Formula; Symmetry; System; Method; Remark; Result; measured
YPtZn; I4mm; (110) surface, 12.4 Å film; revPBE; -; density of states within about 0.2 eV of the Fermi level 0.455 states/eV per atom; -
PtFe; -; (110)-cut slab, around 8 Å in thickness; DFT (LDA); -; work function 5.3 eV; -
In5P2Sb3; Imm2; -; DFT (r2SCAN); doubtful: the gap is so narrow that the bands may be crossed or inverted; theoretical band gap 0.1 eV; -
ringwoodite (dimagnesium silicate); -; -; PBEsol0; -; "theoretical widest gap near the Fermi level 7.287 eV; theoretical gap between filled and empty levels 7.287 eV"; Mg2SiO4 (forsterite, Pnma): band gap = 8.7 eV (300 K, normal-incidence specular reflectance)
Cu3Ni; Pm-3m; (111) surface, 6.1 Å film; DFT-PBEsol; -; surface energy 1.8 J/m²; -
trigonal vanadium hemicarbide (V2C); P-3m1; -; DFT (LDA); doubtful: it includes the strain energy of another functional's geometry; energy of formation -0.5 eV per atom; V2C (phase not stated): formation enthalpy = -146 kJ/mol (298 K)
(001)-oriented orthorhombic Ru2Si surface; Pnma; 11.1 Å thick film; DFT-PBEsol; -; "mean distance to the nearest neighbour 2.415 Å; distance between the film's outermost nuclei 9.591 Å; shortest distance between two atoms 2.327 Å"; -
tetragonal NiPtCo2Al8; P422; -; DFT-PBE; -; energy of formation -0.5 eV per atom; -
rhombohedral NaLiTaNbO6; R3; -; DFT-PBE; -; "hole mass (harmonic mean over directions) 2.992 m_e; energy of mixing from NaLiTa2O6 and NaLiNb2O6 in the R3 structure 2.525 meV/atom"; -
Pt2GeSi; P4mm; (110) surface, 4.9 Å film; DFT-PBE; -; theoretical band gap 0.0 eV; -
(11-20)-oriented rhombohedral MgHgZn3S5 surface; R3m; 7.8 Å thick film; DFT-PBEsol; -; ionization potential 5.9 eV; -
2H-SnS2; P-3m1; Sb substituting for Sn, under -1.2% of biaxial strain in the (0001) plane, 1 in 9; MACE-MPA-0 (machine-learned potential); doubtful: it includes the strain energy of another functional's geometry; substitution energy 0.9 eV; -
Li2AlGaTe4; I-4; -; HSE06@PBE; -; theoretical band gap 2.4 eV; -
rhombohedral Au3Y3Se5S; R3; -; DFT-PBE; -; bulk modulus 36 GPa; -
(100)-oriented orthorhombic Ti2PtNiSi2 surface; Pmn2_1; 7.4 Å thick film; r²SCAN+rVV10; -; work function 4.7 eV; -
orthorhombic nickel monosilicide (NiSi); Pmmn; (001) face, 4.7 Å thick film; DFT-PBE; doubtful: it includes the strain energy of another functional's geometry; surface energy 1.7 J/m²; -
MgYLu; C2; -; DFT-PBE; -; volume 29 Å³ per atom; -
monoclinic GeSiO4; C2; Al_Si defect, 12.5% Al substitution; DFT (r2SCAN); -; "lattice constant a 8.944 Å; lattice constant b 5.061 Å; lattice constant c 8.431 Å; mean distance from the doped site to its 4 nearest neighbours 1.732 Å; change in volume per atom 1.639 %"; -
tetragonal LaVO4; I41/amd; (110) surface, 10.5 Å film; DFT (r2SCAN); -; "mean distance to the nearest neighbour 1.833 Å; distance between the film's outermost nuclei 9.805 Å; shortest distance between two atoms 1.693 Å"; -
(100)-oriented orthorhombic IrCu2Al3 surface; Cmmm; 6.3 Å thick film; DFT-PBEsol; -; density of states within about 0.2 eV of the Fermi level 0.326 states/eV per atom; -
TiVGe4; F222; -; AM05; -; density of states within about 0.4 eV of the Fermi level 0.477 states/eV per atom; -
(010)-oriented monoclinic Pb3Cd2Se5 surface; C2/m; 12.0 Å thick film; DFT (LDA); -; electron affinity 4.0 eV; -
trigonal trimagnesium diantimonide (Mg3Sb2); P-3m1; neutral V_Mg defect (7-fold site), 30-atom cell, Mg-rich growth conditions; AM05; doubtful: it includes the strain energy of another functional's geometry; defect formation energy 1.7 eV; -
(11-20)-oriented rhombohedral FeCo2Ni4 surface; R-3m; 4.9 Å thick film; DFT-PBEsol; -; theoretical band gap 0.0 eV; -